Computed values

LDA run on cobalt nickel boride (CoNiB2) (#31) finished: total DOS at the Fermi energy = 0.441 states/eV per atom
PBEsol run on indium aluminum antimonide (InAlSb2) (#122) finished: theoretical largest gap near EF = 0.464 eV, theoretical gap between the highest occupied and lowest unoccupied levels = 0.464 eV
PET-OMat-S (machine-learned potential) run on pyrite-type CuS2, copper-site manganese (MnCu), on 1 of 8 sublattice sites finished: ΔE_sub = -1.40 eV
MACE-MPA-0 (machine-learned potential) run on MnRh2Pd2In (Pm) finished: bulk modulus K = 144 GPa
LAK run on magnesium cadmium zinc oxide (Mg2CdZnO4) (#160) (remark: doubtful: it includes the strain energy of another functional's geometry) finished: heat of formation = -2.22 eV/atom
vdW-DF-C09 run on L10 NiPt (P4/mmm), (110) surface, 9.5 Å film finished: theoretical band gap = 0.00 eV [lab value: bulk Pt0.5Ni0.5 (alloy, disordered fcc, Fm-3m): band gap = 0 eV (a metal, no gap)]
PBEsol run on scandium tantalum gallium arsenide (ScTaGa2As2) (#22) finished: average volume per atom = 16.6 A^3/atom
PBE run on magnesium cadmium zinc oxide (MgCd2Zn3O6) (#21), neutral zinc vacancy (VZn) (site 2 of 2), 24-atom simulation cell finished: average displacement of first-nearest-neighbor atoms away from the defect site = 0.372 Å, largest displacement magnitude among host-lattice atoms = 0.415 Å
WC run on Na4SnS4 (P-421c), (001) surface, 3.5 Å film finished: electron affinity (EA) = 3.25 eV
HSE06@PBE run on lithium bismuth oxide (LiBiO3) (#167), (11-20) facet, t_film = 10.8 Å finished: theoretical band gap = 1.25 eV [lab value: bulk LiBiO3 (Pccn): optical gap = 1.8 eV (diffuse reflectance)]
PBE run on CGeSi2 (#31), (100) facet, t_film = 5.2 Å finished: theoretical band gap = 0.00 eV
LAK run on Al7AsInSb7 (#8) (remark: doubtful: it includes the strain energy of another functional's geometry) finished: energy of mixing ΔE_mix (reference states: In8Sb7As and Al8Sb7As, both in space group Fmm2) = 3.452 meV/atom